First-principles data

HSE06 hybrid DFT predicts that CuZn$_2$SeO$_6$ in C2/c has a computed smallest direct gap of 2.78 eV.
HSE06 hybrid DFT predicts that C$_6$H$_{10}$NO$_5$P in P$\bar{1}$ has a computed smallest direct gap of 4.95 eV and a computed electronic band gap E$_g$ with SOC included of 4.85 eV.
r2SCAN meta-GGA gives Ba2NbWN5 in Cmc21 a computed smallest direct gap of 2.36 eV and a computed electronic band gap E$_g$ with SOC included of 2.10 eV.
HSE06 hybrid DFT gives Ba2MgSbAs in Cmc21 a computed smallest direct gap of 1.69 eV, a computed electronic band gap E$_g$ with SOC included of 1.24 eV and a computed spin-orbit-corrected direct band-gap energy of 1.56 eV.
r2SCAN+rVV10 predicts that Na3Bi2USe6 in C2/m has a computed smallest direct gap of 0.49 eV and a computed electronic band gap E$_g$ with SOC included of 0.00 eV.
HSE06 hybrid DFT gives C$_{16}$H$_{26}$Cu$_2$N$_4$O$_{12}$ in P$\bar{1}$ a computed smallest direct gap of 3.58 eV.
HSE06 hybrid DFT gives C14H16O5 in P-1 a computed smallest direct gap of 4.45 eV and a computed electronic band gap E$_g$ with SOC included of 4.44 eV.
HSE06 hybrid DFT predicts that (XeF$_2$)(N$_2$O$_4$) in P$\bar{1}$ has a computed smallest direct gap of 4.16 eV, a computed electronic band gap E$_g$ with SOC included of 3.99 eV and a computed spin-orbit-corrected direct band-gap energy of 4.18 eV.